At the HSE06 on r2SCAN+rVV10 geometries level, an unsupported 3-cation-layer (001) slab cleaved from ferroelectric o-Hf₀.₅Zr₀.₅O₂ (Pca21) (polar axis c, Hf and Zr in alternate planes, with 1 × (OH⁻ added on the positive face and H⁺ added on the negative face) per 26 Å² cell) (remark: not checked against measurements; the bare film is only metastable) shows an energy change from the bare film (per pair of charges put on the faces, taking up H2O, negative if favorable) of -3.142 eV.